Simulation summary

formula & space group & system & functional & result & experiment \\
\hline
Gd3BiO3 & C2/m & - & r²SCAN & density 8.80 g/cm^3; decomposition energy (negative if stable) 7 meV per atom; cohesive energy (E$_{coh}$) 6.22 eV per atom & - \\
ThCoGe & P4/nmm, no. 129 & non-spin-polarized & r²SCAN & density 10.22 g/cm^3; cohesive energy (E$_{coh}$) 5.34 eV per atom; Fermi-level density of states 2.189 per eV per atom & - \\
ZrVP & Pnma, no. 62 & - & PBEsol & density 6.44 g/cm^3; decomposition energy (negative if stable) -130 meV per atom; Fermi-level density of states 0.51 per eV per atom & - \\
MgZn4S5 & Cmc21 & - & r²SCAN & density 3.67 g/cm^3; decomposition energy (negative if stable) 12 meV per atom; cohesive energy (E$_{coh}$) 3.33 eV per atom & - \\
RuW$_{23}$N$_{48}$ & C222, no. 21 & - & r²SCAN & density 5.58 g/cm^3; decomposition energy (negative if stable) 215 meV per atom; cohesive energy (E$_{coh}$) 6.06 eV per atom & - \\
V$_{3}$WAl$_{2}$C$_{2}$ & P6$_{3}$/mmc, no. 194 & - & r²SCAN & density 7.06 g/cm^3; decomposition energy (negative if stable) 33 meV per atom; cohesive energy (E$_{coh}$) 6.02 eV per atom; Fermi-level density of states 0.45 per eV per atom & - \\
TiSnO$_{4}$ & Cmmm, no. 65 & - & r2SCAN+rVV10 & density 5.70 g/cm^3; decomposition energy (negative if stable) 23 meV per atom; cohesive energy (E$_{coh}$) 5.91 eV per atom & - \\
NiAs-type ScTe & - & - & r2SCAN+rVV10 & density 5.64 g/cm^3; decomposition energy (negative if stable) -15 meV per atom; cohesive energy (E$_{coh}$) 4.70 eV per atom; Fermi-level density of states 0.68 per eV per atom & density 5.65 g/cm³ (hexagonal, 298 K) \\
Nb7Si8PO32 & Fmm2 & - & r²SCAN & density 4.59 g/cm^3; decomposition energy (negative if stable) 195 meV per atom; cohesive energy (E$_{coh}$) 6.38 eV per atom & - \\
Ba$_{8}$Bi$_{15}$VO$_{48}$ & P312, no. 149 & - & r²SCAN & density 6.74 g/cm^3; decomposition energy (negative if stable) 27 meV per atom; cohesive energy (E$_{coh}$) 4.20 eV per atom & - \\
K$_{4}$CdAs$_{2}$ & R$\bar{3}$m, no. 166 & - & r²SCAN & density 2.58 g/cm^3; decomposition energy (negative if stable) -49 meV per atom; cohesive energy (E$_{coh}$) 2.01 eV per atom & - \\
TaW & Fd$\bar{3}$m, no. 227 & - & BEEF-vdW & density 17.77 g/cm^3; decomposition energy (negative if stable) 32 meV per atom; Fermi-level density of states 0.78 per eV per atom & - \\